Calculated properties

ilmenite-type MnSnO3 in R-3 was studied in HSE06, where its calculated least direct gap equals 2.46 eV. Cs$_{2}$Li$_{3}$Br$_{5}$ in C2/m was studied in r2SCAN+rVV10, where its volume equals 30.4 Å³ per atom. Within r2SCAN, NbCuSi in P4/nmm is found to have an energy of formation of -0.53 eV per atom. The (11-22) facet of ZrTi$_{2}$ in P6/mmm was studied in r2SCAN, where its work function equals 3.73 eV.